| formula | space group | system | theory | result |
|---|---|---|---|---|
| MgIr6Ga6 | P6/mmm | at 16 GPa | PBEsol | average volume per atom 14.6 Å³/atom |
| cubic AuAgMg2 | Fm-3m, No. 225 | - | PBEsol | B_0 84 GPa |